Calculated properties

## hexagonal Ti<sub>3</sub>SnN<sub>2</sub> (P6<sub>3</sub>/mmc)
r²SCAN results
Bader volume averaged over Ti sites: 9.3 Å^3
Bader volume averaged over Sn sites: 24.5 Å^3
Bader volume averaged over N sites: 11.7 Å^3

## orthorhombic CrVO<sub>4</sub> (chromium(III) vanadate) (Imma)
r²SCAN+U results
Bader volume averaged over Cr sites: 7.6 Å^3
Bader volume averaged over V sites: 6.6 Å^3
Bader volume averaged over O sites: 11.6 Å^3

## hexagonal Zr<sub>4</sub>AsN<sub>3</sub> (P6<sub>3</sub>/mmc)
r²SCAN results
Bader volume averaged over Zr sites: 12.4 Å^3
Bader volume averaged over As sites: 22.5 Å^3
Bader volume averaged over N sites: 13.0 Å^3

## monoclinic La<sub>5</sub>Mg<sub>8</sub>Sn<sub>8</sub> (C2/m)
r²SCAN results
Bader volume averaged over La sites: 25.8 Å^3
Bader volume averaged over Mg sites: 8.3 Å^3
Bader volume averaged over Sn sites: 49.9 Å^3

## orthorhombic BaGdAuSe<sub>2</sub>S (Cmcm)
r²SCAN+rVV10 results
Bader volume averaged over Ba sites: 26.0 Å^3
Bader volume averaged over Gd sites: 16.8 Å^3
Bader volume averaged over Au sites: 22.9 Å^3
Bader volume averaged over Se sites: 31.5 Å^3
Bader volume averaged over S sites: 24.7 Å^3

## orthorhombic Ir<sub>2</sub>Al<sub>5</sub> (Cccm)
r²SCAN results
Bader volume averaged over Ir sites: 35.5 Å^3
Bader volume averaged over Al sites: 6.7 Å^3

## monoclinic BeIn<sub>2</sub>Br<sub>4</sub> (P2<sub>1</sub>/m)
r²SCAN+rVV10 results
Bader volume averaged over Be sites: 2.1 Å^3
Bader volume averaged over In sites: 30.3 Å^3
Bader volume averaged over Br sites: 36.0 Å^3

## orthorhombic Li<sub>2</sub>PdP<sub>2</sub>O<sub>7</sub> (Imma)
r²SCAN results
Bader volume averaged over Li sites: 3.3 Å^3
Bader volume averaged over Pd sites: 17.3 Å^3
Bader volume averaged over P sites: 2.8 Å^3
Bader volume averaged over O sites: 16.7 Å^3

## orthorhombic ZrVRu (Imma)
r²SCAN results
Bader volume averaged over Zr sites: 14.4 Å^3
Bader volume averaged over V sites: 12.9 Å^3
Bader volume averaged over Ru sites: 21.6 Å^3

## monoclinic Fe<sub>3</sub>ZnSb<sub>8</sub> (P2/m)
r²SCAN results
Bader volume averaged over Fe sites: 13.3 Å^3
Bader volume averaged over Zn sites: 15.2 Å^3
Bader volume averaged over Sb sites: 26.0 Å^3

## monoclinic In<sub>3</sub>SnI<sub>5</sub> (C2/c)
r²SCAN+rVV10 results
Bader volume averaged over In sites: 29.0 Å^3
Bader volume averaged over Sn sites: 26.2 Å^3
Bader volume averaged over I sites: 44.6 Å^3

## tetragonal Y<sub>5</sub>Co<sub>2</sub>Pt (I4/mcm)
r²SCAN results
Bader volume averaged over Y sites: 18.5 Å^3
Bader volume averaged over Co sites: 26.0 Å^3
Bader volume averaged over Pt sites: 41.4 Å^3

## tetragonal K<sub>3</sub>PtF<sub>7</sub> (P4/mbm)
r²SCAN results
Bader volume averaged over K sites: 19.5 Å^3
Bader volume averaged over Pt sites: 12.1 Å^3
Bader volume averaged over F sites: 15.2 Å^3

## monoclinic CaAu(SeO<sub>3</sub>)<sub>2</sub> (C2/c)
r²SCAN results
Bader volume averaged over Ca sites: 12.3 Å^3
Bader volume averaged over Au sites: 21.4 Å^3
Bader volume averaged over Se sites: 14.7 Å^3
Bader volume averaged over O sites: 15.1 Å^3

## monoclinic RaSn<sub>2</sub>Cl<sub>6</sub> (C2/m)
r²SCAN+rVV10 results
Bader volume averaged over Ra sites: 30.7 Å^3
Bader volume averaged over Sn sites: 26.1 Å^3
Bader volume averaged over Cl sites: 31.1 Å^3

## orthorhombic TaWB<sub>2</sub> (Amm2)
r²SCAN results
Bader volume averaged over Ta sites: 11.8 Å^3
Bader volume averaged over W sites: 13.9 Å^3
Bader volume averaged over B sites: 8.7 Å^3

## orthorhombic Y<sub>2</sub>Pd<sub>4</sub>Al<sub>3</sub> (Cmce)
r²SCAN results
Bader volume averaged over Y sites: 15.2 Å^3
Bader volume averaged over Pd sites: 25.6 Å^3
Bader volume averaged over Al sites: 9.3 Å^3

## C19H11NO2RuS (P-1)
r²SCAN+rVV10 results
Bader volume averaged over N sites: 11.8 Å^3
Bader volume averaged over H sites: 6.5 Å^3
Bader volume averaged over Ru sites: 13.2 Å^3
Bader volume averaged over C sites: 10.7 Å^3
Bader volume averaged over O sites: 19.5 Å^3
Bader volume averaged over S sites: 22.8 Å^3

## orthorhombic Mg<sub>5</sub>Au<sub>2</sub>Ga (Pbam)
r²SCAN results
Bader volume averaged over Mg sites: 6.6 Å^3
Bader volume averaged over Au sites: 39.8 Å^3
Bader volume averaged over Ga sites: 35.6 Å^3

## orthorhombic CsRbPdBr<sub>4</sub> (Pmmm)
r²SCAN+rVV10 results
Bader volume averaged over Cs sites: 37.5 Å^3
Bader volume averaged over Rb sites: 28.1 Å^3
Bader volume averaged over Pd sites: 24.9 Å^3
Bader volume averaged over Br sites: 38.5 Å^3

## tetragonal Y<sub>2</sub>CrPt<sub>3</sub>Si<sub>4</sub> (P-4m2)
r²SCAN results
Bader volume averaged over Y sites: 14.8 Å^3
Bader volume averaged over Cr sites: 12.5 Å^3
Bader volume averaged over Pt sites: 25.1 Å^3
Bader volume averaged over Si sites: 13.3 Å^3

## orthorhombic Ca<sub>3</sub>NiGa<sub>2</sub> (Pnma)
r²SCAN results
Bader volume averaged over Ca sites: 16.4 Å^3
Bader volume averaged over Ni sites: 24.7 Å^3
Bader volume averaged over Ga sites: 38.5 Å^3

## monoclinic CrVTe<sub>4</sub> (C2/m)
r²SCAN+rVV10 results
Bader volume averaged over Cr sites: 11.9 Å^3
Bader volume averaged over V sites: 11.5 Å^3
Bader volume averaged over Te sites: 33.0 Å^3

## CsCl-type ScAl
r²SCAN results
Bader volume averaged over Sc sites: 12.6 Å^3
Bader volume averaged over Al sites: 25.7 Å^3

## orthorhombic Ca<sub>2</sub>AgAu<sub>2</sub> (Immm)
r²SCAN results
Bader volume averaged over Ca sites: 14.3 Å^3
Bader volume averaged over Ag sites: 25.9 Å^3
Bader volume averaged over Au sites: 31.4 Å^3

## tetragonal La<sub>5</sub>ZnAl<sub>4</sub> (P4/mmm)
r²SCAN results
Bader volume averaged over La sites: 25.5 Å^3
Bader volume averaged over Zn sites: 27.1 Å^3
Bader volume averaged over Al sites: 30.1 Å^3

## Y6Ni20P13 (P-6)
r²SCAN results
Bader volume averaged over Y sites: 13.6 Å^3
Bader volume averaged over Ni sites: 11.4 Å^3
Bader volume averaged over P sites: 15.7 Å^3

## tetragonal Ba<sub>3</sub>Lu<sub>2</sub>O<sub>7</sub> (I4/mmm)
r²SCAN results
Bader volume averaged over Ba sites: 24.3 Å^3
Bader volume averaged over Lu sites: 10.8 Å^3
Bader volume averaged over O sites: 15.1 Å^3

## tetragonal Mg<sub>2</sub>Au<sub>2</sub>Bi (P4/mbm)
r²SCAN results
Bader volume averaged over Mg sites: 6.3 Å^3
Bader volume averaged over Au sites: 30.2 Å^3
Bader volume averaged over Bi sites: 29.9 Å^3

## Pd7Cu4Sn (P-3m1)
r²SCAN results
Bader volume averaged over Pd sites: 15.9 Å^3
Bader volume averaged over Cu sites: 11.4 Å^3
Bader volume averaged over Sn sites: 14.7 Å^3

## triclinic SrSn<sub>4</sub>Se<sub>6</sub> (P1)
r²SCAN+rVV10 results
Bader volume averaged over Sr sites: 19.8 Å^3
Bader volume averaged over Sn sites: 25.3 Å^3
Bader volume averaged over Se sites: 34.0 Å^3

## rhombohedral Mg<sub>3</sub>HfFe<sub>8</sub> (R3m)
r²SCAN results
Bader volume averaged over Mg sites: 5.8 Å^3
Bader volume averaged over Hf sites: 15.6 Å^3
Bader volume averaged over Fe sites: 17.4 Å^3